DFT results

Task: estimate the PBEsol+SOC result for Cu1 Mn2 Se4 [C2/m, monoclinic].
Answer: largest magnitude of the atomic orbital moment μL 0.027 μB

Q: What does r2SCAN+SOC give for barium chromate(V) [R-3m, rhombohedral] (+0.75% (10-10) biaxial strain)?
A: The largest magnitude of the atomic orbital moment μL is 0.015 μB.